La4O3 (space group I4/mmm) (+1% biaxial strain in the (001) plane, other dimensions held) was studied in MN15-L, where its density of states within about 0.2 eV of the Fermi energy equals 0.652 states/eV per atom. In3AlGa2P3Sb3 (space group P31m) (P31m order with 33% unlike pairs) was studied in HSE06, where its E_f equals -0.29 eV atom⁻¹. Within N12, Sc2Pt8P (space group P4/mmm) (at 1.5 GPa) is found to have a mean atomic volume of 15.3 Å³ per atom. Within PBEsol, BeZn6S7 (space group R3m) is found to have a photon energy at which the absorption coefficient reaches 10 μm⁻¹ of 3.706 eV, a reflectance at 589 nm of 21.34 %, a refractive index at 589 nm of 2.717, an Im(ñ) at 589 nm of 0.001, a refractive index at 193 nm of 2.411 and an Im(ñ) at 193 nm of 2.531. Within PET-MAD-S 1.6 (machine-learned potential), Ti2Au4Cd3 (space group P-3m1) is found to have an E_f of -0.24 eV atom⁻¹. ZrTi2Pt3Si3 (space group P3m1) (-1% biaxial strain in the (0001) plane) was studied in r²SCAN, where its electron effective mass equals 0.50 m_0. HoSe (space group I4/mmm) (+2% uniaxial strain along [100]) was studied in r²SCAN, where its density of states within about 0.4 eV of the Fermi energy equals 0.932 states/eV per atom, its maximum local spin moment equals 3.428 μB, its E_strain equals -59.40 meV atom⁻¹ and its uniaxial stress σ (positive in tension) equals 1.007 GPa. Hf11Ru (space group Immm) was studied in PET-OMAD-S (machine-learned potential), where its K0 equals 102 GPa.